DFT results

Task: estimate the DFT-PBEsol result for tetragonal Ti<sub>2</sub>BaSrO<sub>6</sub> (space group P4/mmm) (+2% biaxial strain in the (001) plane).
Answer: lattice parameter a 4.010 Å, c-axis lattice parameter 7.764 Å, crystal density 5.542 g/cm³, nearest-neighbor distance averaged over all atoms 2.130 Å, distance from barium to the closest atom in its first coordination shell 2.832 Å and maximum first-shell Ba–neighbour separation r<sub>max</sub> 2.836 Å

Task: estimate the DFT-r2SCAN result for Cd3ZnTe4 (space group Cm) (-3% biaxial strain in the (001) plane).
Answer: lattice parameter a 16.39 Å, b lattice parameter 4.411 Å, c-axis lattice parameter 7.999 Å, crystal density 5.824 g/cm³, nearest-neighbor distance averaged over all atoms 2.723 Å and distance from cadmium to the closest atom in its first coordination shell 2.784 Å

Task: estimate the DFT-PBEsol result for tetragonal Ni<sub>6</sub>CoMn (space group P4/mmm) (+0.8% biaxial strain in the (001) plane).
Answer: lattice parameter a 3.512 Å, c-axis lattice parameter 6.943 Å, crystal density 9.034 g/cm³, nearest-neighbor distance averaged over all atoms 2.452 Å, distance from nickel to the closest atom in its first coordination shell 2.441 Å and maximum first-shell Ni–neighbour separation r<sub>max</sub> 2.498 Å

Task: estimate the DFT-PBEsol result for trigonal strontium hafnium sulfide (space group P3m1).
Answer: lattice parameter a 4.375 Å, c-axis lattice parameter 6.864 Å, crystal density 5.288 g/cm³ and nearest-neighbor distance averaged over all atoms 2.618 Å

Task: estimate the DFT-PBEsol result for tetragonal ordered Mg<sub>0.8</sub>Zn<sub>0.2</sub>O (space group I4/m) (-2% biaxial strain in the (001) plane).
Answer: lattice parameter a 6.545 Å, c-axis lattice parameter 4.286 Å, crystal density 4.389 g/cm³, nearest-neighbor distance averaged over all atoms 2.059 Å, distance from zinc to the closest atom in its first coordination shell 2.099 Å and maximum first-shell Zn–neighbour separation r<sub>max</sub> 2.143 Å

Q: What does PBE+D3(BJ) give for monoclinic PtTiTe<sub>4</sub> (space group P2/m) (at 2 GPa)?
A: The lattice parameter a is 5.734 Å, the b lattice parameter is 3.882 Å, the c-axis lattice parameter is 6.619 Å, the crystal density is 8.492 g/cm³, the nearest-neighbor distance averaged over all atoms is 2.711 Å and the distance from tellurium to the closest atom in its first coordination shell is 2.682 Å.

Task: estimate the DFT-PBE result for KNaNiF4 (space group Fmm2) (at 2.5 GPa).
Answer: lattice parameter a 5.597 Å, b lattice parameter 5.597 Å, c-axis lattice parameter 12.40 Å, crystal density 3.366 g/cm³, nearest-neighbor distance averaged over all atoms 2.106 Å and distance from nickel to the closest atom in its first coordination shell 1.966 Å

Q: What does DFT-PBEsol give for rhombohedral ordered InSb<sub>0.8</sub>As<sub>0.2</sub> (space group R3m) (-3% uniaxial strain along [0001])?
A: The lattice parameter a is 4.588 Å, the c-axis lattice parameter is 54.06 Å, the crystal density is 5.741 g/cm³, the nearest-neighbor distance averaged over all atoms is 2.747 Å, the distance from arsenic to the closest atom in its first coordination shell is 2.617 Å and the maximum first-shell As–neighbour separation r<sub>max</sub> is 2.730 Å.

Task: estimate the DFT (LDA) result for monoclinic ordered Sn<sub>0.375</sub>Si<sub>0.625</sub> (space group Cm) (-1.2% uniaxial strain along [100]).
Answer: lattice parameter a 26.54 Å, b lattice parameter 4.064 Å, c-axis lattice parameter 7.202 Å, crystal density 4.263 g/cm³, nearest-neighbor distance averaged over all atoms 2.448 Å and distance from tin to the closest atom in its first coordination shell 2.519 Å

Task: estimate the DFT-PBEsol result for a sheet of As2O3.
Answer: lattice parameter a 4.503 Å, b lattice parameter 6.771 Å, nearest-neighbor distance averaged over all atoms 1.802 Å and vertical distance between the top and bottom atoms 3.935 Å

Q: What does DFT-PBE give for WVN2 (space group P63/mmc) (+1.2% uniaxial strain along [11-20])?
A: The lattice parameter a is 2.802 Å, the c-axis lattice parameter is 11.12 Å, the crystal density is 11.46 g/cm³, the nearest-neighbor distance averaged over all atoms is 2.103 Å, the distance from nitrogen to the closest atom in its first coordination shell is 2.073 Å and the maximum first-shell N–neighbour separation r<sub>max</sub> is 2.197 Å.

Q: What does DFT-PBE give for GaAlO3 (space group R-3) (-2% uniaxial strain along [11-20])?
A: The lattice parameter a is 4.927 Å, the c-axis lattice parameter is 13.44 Å, the crystal density is 5.174 g/cm³, the nearest-neighbor distance averaged over all atoms is 1.884 Å, the distance from aluminum to the closest atom in its first coordination shell is 1.867 Å and the maximum first-shell Al–neighbour separation r<sub>max</sub> is 1.985 Å.

Task: estimate the DFT-r2SCAN result for orthorhombic PtPdSi<sub>2</sub> (space group Pmn2<sub>1</sub>).
Answer: lattice parameter a 3.564 Å, b lattice parameter 5.579 Å, c-axis lattice parameter 6.014 Å, crystal density 9.934 g/cm³, nearest-neighbor distance averaged over all atoms 2.424 Å and distance from palladium to the closest atom in its first coordination shell 2.413 Å

Q: What does PBE+U give for Mn2TlO4 (space group Pnma)?
A: The lattice parameter a is 9.547 Å, the b lattice parameter is 2.946 Å and the c-axis lattice parameter is 13.58 Å.

Task: estimate the DFT-r2SCAN result for monoclinic NiPtGeSi (space group P2<sub>1</sub>/m) (+1.5% uniaxial strain along [010]).
Answer: lattice parameter a 5.293 Å, b lattice parameter 3.597 Å, c-axis lattice parameter 6.015 Å, crystal density 10.28 g/cm³, nearest-neighbor distance averaged over all atoms 2.368 Å and distance from platinum to the closest atom in its first coordination shell 2.413 Å

Task: estimate the DFT-PBEsol result for trigonal In<sub>2</sub>AgNiPd (space group P3m1) (-1.5% biaxial strain in the (0001) plane).
Answer: lattice parameter a 4.288 Å, c-axis lattice parameter 5.464 Å, crystal density 9.594 g/cm³, nearest-neighbor distance averaged over all atoms 2.629 Å, distance from palladium to the closest atom in its first coordination shell 2.719 Å and maximum first-shell Pd–neighbour separation r<sub>max</sub> 2.881 Å

Task: estimate the DFT-PBEsol result for monoclinic Cs<sub>2</sub>N<sub>2</sub>O<sub>3</sub>S<sub>3</sub> (space group Pm).
Answer: lattice parameter a 5.555 Å, b lattice parameter 6.194 Å, c-axis lattice parameter 6.931 Å, crystal density 3.064 g/cm³, nearest-neighbor distance averaged over all atoms 1.786 Å and angle between the a and c axes of the conventional cell 95.50 degrees

Q: What does rev-vdW-DF2 give for trigonal MoSnS<sub>4</sub> (space group P3m1)?
A: The lattice parameter a is 3.473 Å, the c-axis lattice parameter is 11.72 Å, the crystal density is 4.651 g/cm³ and the nearest-neighbor distance averaged over all atoms is 2.502 Å.

Q: What does PBE+D3(BJ) give for hexagonal AlB<sub>3</sub>N<sub>4</sub> (space group P-6m2)?
A: The lattice parameter a is 2.710 Å, the c-axis lattice parameter is 13.41 Å, the crystal density is 2.248 g/cm³ and the nearest-neighbor distance averaged over all atoms is 1.564 Å.

Task: estimate the DFT-r2SCAN result for InGa4AlSb6 (space group Cm) (+3% biaxial strain in the (001) plane).
Answer: lattice parameter a 15.01 Å, b lattice parameter 4.534 Å, c-axis lattice parameter 12.18 Å, crystal density 5.117 g/cm³, nearest-neighbor distance averaged over all atoms 2.697 Å and distance from antimony to the closest atom in its first coordination shell 2.669 Å

Task: estimate the DFT-PBE result for Ho2Ni12As7 (space group P-6).
Answer: lattice parameter a 9.339 Å and c-axis lattice parameter 3.827 Å

Q: What does DFT-PBEsol give for Sc2GaN3 (space group P-3m1)?
A: The lattice parameter a is 3.124 Å, the c-axis lattice parameter is 7.492 Å, the crystal density is 5.288 g/cm³ and the nearest-neighbor distance averaged over all atoms is 2.183 Å.

Q: What does DFT-PBE give for 2H AlCu<sub>3</sub> martensite (+1% biaxial strain in the (010) plane)?
A: The lattice parameter a is 4.283 Å, the b lattice parameter is 5.164 Å, the c-axis lattice parameter is 4.589 Å, the crystal density is 7.122 g/cm³, the nearest-neighbor distance averaged over all atoms is 2.578 Å and the distance from aluminum to the closest atom in its first coordination shell is 2.582 Å.

Task: estimate the DFT-PBEsol result for tetragonal AlCuNi<sub>6</sub> (space group P4/mmm).
Answer: lattice parameter a 3.502 Å, c-axis lattice parameter 7.013 Å, crystal density 8.548 g/cm³ and nearest-neighbor distance averaged over all atoms 2.470 Å